DFT results

| Compound | Symmetry | Case | Functional | Remark | ΔE_sub [eV] |
|---|---|---|---|---|---|
| hafnium oxide | No. 137 | Rh on the Hf site, 1 out of 8 | DFT (PBEsol) | - | 9.9 |
| Mo6PtNi | No. 123 | vanadium on the Mo site (next to 8 Mo and 4 Ni), 1 out of 24 | SG4 | doubtful: it includes the strain energy of another functional's geometry | 0.0 |
| manganese selenide | No. 38 | As on the Se site (5-fold site), 1 out of 12 | hybrid DFT (HSE06) | - | 2.1 |
| Y8Sb3Te4 | No. 12 | Nb on the Sb site (site 1 of 2), 1 out of 6 | PET-OMAD-S (machine-learned potential) | - | 4.8 |